Computed values

According to DFT-r2SCAN, Mo4 Ti2 V5 [#12] has an elastic constant C44 of 16.4 GPa, an elastic constant C55 of 48.8 GPa, an elastic constant C66 of 28.8 GPa, an elastic constant C15 of -1.6 GPa, an elastic constant C25 of 5.4 GPa and an elastic constant C35 of 12.5 GPa.